Simulation summary

When tetragonal YFePdSi2 (No. 119) is calculated with r²SCAN, the lattice parameter along the a axis is 3.981 Å and the unit-cell parameter c is 9.925 Å.

We ran DD-r2SCANH on Ir substituting for Ga in rock-salt GaN (Fm-3m) (1 in 27) and found that its computed largest Eg near the Fermi energy is 1.787 eV and its computed HOMO-LUMO energy gap ΔEHL is 1.787 eV. When undoped GaN (phase not stated) is measured, the band gap is 3.4 eV (direct, approximate).

We ran HSE06+D3(BJ) on a 2D slab of monoclinic MoReS4 (No. 8) (1 layer thick) and found that its ionization potential is 5.21 eV.

We ran SG4 on a (001)-oriented surface of orthorhombic In2SnO5 (No. 63) (film thickness 5.2 Å) and found that its electron affinity is 4.52 eV.

We ran r²SCAN on monoclinic SrCaTa2N2O4 (No. 6) (remark: doubtful: the cell and its end members may not have kept one structure) and found that its E_mix (ref. SrTaNO2 and CaTaNO2, both Pmc21) is 8.373 meV/atom.

When trigonal LaAlWO6 (No. 149) is calculated with PET-OMat-S (machine-learned potential), the lowest q = 0 optical phonon frequency ν_opt (minus sign if imaginary) is 105.1 cm^-1.

We ran PBEsol+DMFT on the (010) surface of Co3PdNi (Cmcm) (11.2 Å film) and found that its largest long-lived d-shell local moment in the paramagnetic state is 1.186 Bohr magnetons, its largest instantaneous d-shell moment m_inst is 1.735 Bohr magnetons and its quasiparticle mass enhancement 1/Z is 2.583.

When a (10-10)-oriented surface of hexagonal TiRhAs (No. 189) (film thickness 11.1 Å) is calculated with HSE, the workfunction is 3.87 eV.